DFT results

1. Ge<sub>3</sub>Si<sub>3</sub>N<sub>8</sub> (R3), -0.8% isotropic strain within the (0001) plane: DFT (LDA) ε<sub>⊥</sub> (normal to the (0001) plane) 0.427 %
2. Al<sub>3</sub>Ga<sub>3</sub>N<sub>3</sub>As<sub>2</sub>P (P31m), -3.6% isotropic strain within the (0001) plane: DFT-PBEsol ε<sub>⊥</sub> (normal to the (0001) plane) 2.079 %
3. Bi<sub>2</sub>Pt (P31m), -2% isotropic strain within the (0001) plane: DFT-PBE ε<sub>⊥</sub> (normal to the (0001) plane) 2.637 %
4. GaInPSb (R3m), -1.5% isotropic strain within the (0001) plane: DFT-PBEsol ε<sub>⊥</sub> (normal to the (0001) plane) 0.968 %
5. AlCu<sub>6</sub>Ir (R-3m), -3% isotropic strain within the (0001) plane: DFT (r2SCAN) ε<sub>⊥</sub> (normal to the (0001) plane) 2.603 %
6. RuLuB (P-62m), +1% isotropic strain within the (0001) plane: DFT-PBEsol ε<sub>⊥</sub> (normal to the (0001) plane) -0.993 %
7. Al<sub>4</sub>Se<sub>3</sub>S (P3m1), +2.4% isotropic strain within the (0001) plane: r²SCAN+D3(BJ) ε<sub>⊥</sub> (normal to the (0001) plane) -1.300 %
8. AlInZn<sub>3</sub>O<sub>6</sub> (R3m), +0.5% isotropic strain within the (0001) plane: DFT (r2SCAN) ε<sub>⊥</sub> (normal to the (0001) plane) -0.413 %
9. In2CS (R3m), +1% biaxial strain in the (0001) plane: DFT-PBEsol ε<sub>⊥</sub> (normal to the (0001) plane) -0.534 %
10. SnSiGe<sub>2</sub> (R3m), +2.4% isotropic strain within the (0001) plane: DFT-PBE ε<sub>⊥</sub> (normal to the (0001) plane) -0.899 %
11. CoTiSi (P-62m), -3% isotropic strain within the (0001) plane: DFT-PBEsol ε<sub>⊥</sub> (normal to the (0001) plane) 2.813 %
12. R8 Si, -2% isotropic strain within the (0001) plane: DFT-PBE ε<sub>⊥</sub> (normal to the (0001) plane) 1.249 %
13. In<sub>2</sub>NAs (R3m), +0.8% isotropic strain within the (0001) plane: DFT-PBE ε<sub>⊥</sub> (normal to the (0001) plane) -0.503 %
14. Ir<sub>5</sub>B<sub>4</sub> (P6<sub>3</sub>/mmc), +1% isotropic strain within the (0001) plane: DFT-PBEsol ε<sub>⊥</sub> (normal to the (0001) plane) -1.539 %
15. Hf2ZrSSe5 (P3m1), +1% biaxial strain in the (0001) plane: PBE+D3(BJ) ε<sub>⊥</sub> (normal to the (0001) plane) -0.409 %
16. WNbO<sub>4</sub> (P-6m2), +1% isotropic strain within the (0001) plane: PBE+D3(BJ) ε<sub>⊥</sub> (normal to the (0001) plane) -0.436 %